Simulation summary

wurtzite BeO [P63mc], P on Be's site, charge +1, no free-carrier scattering, averaged over directions; HSE06 (partly with r2SCAN force constants) + T-matrix and Boltzmann transport (remark: the same calculation in r2SCAN missed its lab check on dopants that give free carriers; the defect's scattering is probably a little low; from a small supercell, whose images affect the defect strongly); concentration of defects at which the phonon thermal conductivity at room temperature falls by 10%: 3.8e+18 per cm³; concentration of defects at which the phonon thermal conductivity at room temperature falls by 50%: 4.2e+19 per cm³
β-Si3N4 [P63/m], Rh on Si's site, charge +1, no free-carrier scattering, averaged over directions; r2SCAN + T-matrix and Boltzmann transport (remark: this method missed its lab check on dopants that give free carriers; the defect's scattering is probably a little low; may not be converged in the phonon mesh; this method makes the pure crystal's conductivity far too high; a defect's relative effect may be much too large); concentration of defects at which the phonon thermal conductivity at room temperature falls by 10%: 1.8e+18 per cm³; concentration of defects at which the phonon thermal conductivity at room temperature falls by 50%: 3e+19 per cm³
ZnInGaO4 [R3m, #160], K-on-In substitution, ordered model, charge -2, no free-carrier scattering, averaged over directions; PBEsol (partly with r2SCAN force constants) + T-matrix and Boltzmann transport (remark: the same calculation in r2SCAN missed its lab check on dopants that give free carriers; the defect's scattering is probably a little low; the real, disordered material conducts heat much less well); concentration of defects at which the phonon thermal conductivity at room temperature falls by 10%: 6.7e+19 per cm³
diamond-cubic Ge [Fd-3m, #227], substitutional Ni atom, neutral; PBEsol (partly with r2SCAN force constants) + T-matrix and Boltzmann transport (remark: the same calculation in r2SCAN missed its lab check; rough, as its electronic state depends on the k-points; the host's gap nearly or wholly closes in this functional; rough, as an atom is too loosely held to be harmonic; the force constants are rough); concentration of defects at which the phonon thermal conductivity at room temperature falls by 10%: 8.2e+17 per cm³; concentration of defects at which the phonon thermal conductivity at room temperature falls by 50%: 3.4e+19 per cm³
cubic GaSb, H interstitial, charge -1, no free-carrier scattering; r2SCAN + T-matrix and Boltzmann transport (remark: this method missed its lab check on dopants that give free carriers; the defect's scattering is probably a little low); concentration of defects at which the phonon thermal conductivity at room temperature falls by 10%: 6.9e+18 per cm³; concentration of defects at which the phonon thermal conductivity at room temperature falls by 50%: 9.9e+19 per cm³